| Formula | Method | Remark | Thermochemical threshold energy at 0 K [eV] |
|---|---|---|---|
| gas-phase dissociative electron attachment e⁻ + ZnEt(OtBu) → ZnEt + OtBu⁻ | B2GP-PLYP-D3(BJ)//ωB97X-D3(BJ) | not checked against measurements | 2.02 |